{"compound": "trigonal ordered W0.5Mo0.5N", "space_group": "P3m1", "method": "GGA-PBEsol", "lattice constant a [Å]": 5.677, "lattice constant c [Å]": 5.675}